Calculated properties

| Compound | Space group | Method | Energy of formation [eV per atom] |
|---|---|---|---|
| Li6B4O9 | P21/c | r2SCAN | -2.50 |
| MnCr2NbO8 | Cmmm | r2SCAN+U | -2.32 |
| Y6Ge3SeS2 | C2/m | r2SCAN | -1.67 |
| FeSeO4 | Cmcm | r2SCAN+U | -1.11 |